Computed values

When tetragonal Hg₅Se₂Te₃ (space group #119) is calculated with PET-MAD-S 1.6 (machine-learned potential), the elastic constant C44 is 17.63 GPa, the Poisson's ratio (Hill average) is 0.377, the longitudinal speed of sound in a polycrystal is 2.683 km/s, the transverse speed of sound in a polycrystal is 1.193 km/s and the elastic Debye temperature is 124.7 K. We ran r²SCAN on a N-on-O substitution (N(O)) (1-fold site) in trigonal BaSrS₂O₈ (space group #164) (1 in 24) and found that its substitution energy is 5.39 eV. When Hf4PdCu (space group P4/mmm) is calculated with PET-MAD-S 1.6 (machine-learned potential), the bulk modulus is 116 GPa. When InGaSSe (space group Pmn21) is calculated with PBEsol, the bulk modulus is 36 GPa. We ran PBEsol on orthorhombic AlIn (space group #51) and found that its density is 5.531 g/cm³, its mean distance to the nearest neighbour is 3.019 Å, its mean distance from Al to its 12 nearest neighbours is 3.102 Å and its mean distance from In to its 12 nearest neighbours is 3.120 Å. When the (101̄0) face of trigonal Nb₄V₂C₃ (space group #157) (4.6 Å film) is calculated with HISS (remark: doubtful: it includes the strain energy of another functional's geometry), the surface energy is 3.39 J/m². We ran PBEsol on cubic Co₈Fe₄SiGe₃ (space group #221) and found that its density of states within about 0.4 eV of the Fermi level is 1.175 states/eV per atom, its spin polarisation near the Fermi level is -66.80 %, its largest spin moment on one atom is 2.733 μB, its magnetocrystalline anisotropy (positive for an easy axis) is 0.000 meV/atom, its magnetocrystalline anisotropy per volume (positive for an easy axis) is 0.000 MJ/m³ and its orbital moment of the most magnetic element is 0.071 μB. When the (010) surface of FeBi2HfO6 (space group P21/c) (9.0 Å film) is calculated with PET-OMat-S (machine-learned potential), the surface energy is 0.72 J/m². We ran r²SCAN on Zr substituting for Ti (site 3 of 3) in MgTi5N6 (space group C2/m) (1 in 15) and found that its lattice constant a is 5.221 Å, its lattice constant b is 9.036 Å, its lattice constant c is 5.219 Å, its mean distance from the doped site to its 6 nearest neighbours is 2.179 Å and its change in volume per atom is 1.839 %. When a Cd-on-Y substitution (Cd(Y)) in tetragonal YB₄ (space group #127) (1 in 8) is calculated with r²SCAN+SOC, the density of states within about 0.4 eV of the Fermi level is 0.118 states/eV per atom. When Sc2InGaO6 (space group R-3) is calculated with r²SCAN (remark: doubtful), the hole mass (harmonic mean over directions) is 2.418 m_e. We ran MEAM (force field) on tetragonal Mg₃Y₂ (space group #123) and found that its volume is 25.8 Å³ per atom.